DFT results

[rigid-ion Morse (force field)] SrCaZr2O6 (P4/mmm) (remark: without LO-TO splitting): highest optical phonon frequency at Γ = 920 1/cm
[SevenNet-l3i5 (machine-learned potential)] MgSnAl4O8 (C2/m) (remark: without LO-TO splitting): highest optical phonon frequency at Γ = 650 1/cm